[SevenNet-l3i5 (machine-learned potential)] SrMgZnSi2 (I-4m2) (remark: without LO-TO splitting): highest zone-center phonon frequency = 336 cm-1
[DFT (r2SCAN)] Ga2TaAsO8 (Cmmm), -1.2% biaxial strain in the (010) plane: calculated smallest direct gap = 1.992 eV
[PET-OMat-S (machine-learned potential)] NbAu4 (I4/m): formation energy = -0.05 eV/atom
[DFT (r2SCAN)] In4GaP2Sb3 (R3m), (0001) biaxial strain, ε = +1.6%: energy relative to the unstrained cell = 5.161 meV/atom, mean in-plane stress, positive in tension = 1.679 GPa